formula & space group & system & theory & remark & result \\
\hline
WAs$_2$Te$_2$ & P3m1, trigonal & wavelength: 630, thickness: 500, diameter: 5, bias: 0, gap: HSE06, bands: semilocal & a photodiode's simulation (drift-diffusion, with HSE06's gap and AMSET on r2SCAN's bands) & - & quantum efficiency at a wavelength of 630 nm 100 %; saturation current density J$_{sat}$ 1614.5 A/cm² \\
Pd5P8S2 & P21/c & wavelength: 630, thickness: 500, diameter: 5, bias: 0, gap: HSE06, bands: semilocal & a photodiode's simulation (drift-diffusion, with HSE06's gap and AMSET on r2SCAN's bands) & - & quantum efficiency at a wavelength of 630 nm 100 %; saturation current density J$_{sat}$ 3270.0 A/cm² \\
Pd$_3$P$_4$S$_2$ & P2$_1$/c, monoclinic & wavelength: 630, thickness: 500, diameter: 5, bias: 0, gap: HSE06, bands: semilocal, shift: 0.17 & a photodiode's simulation (drift-diffusion from r2SCAN+rVV10 and HSE06, with an input set by hand) & with an input set by hand & quantum efficiency at a wavelength of 630 nm 38 % \\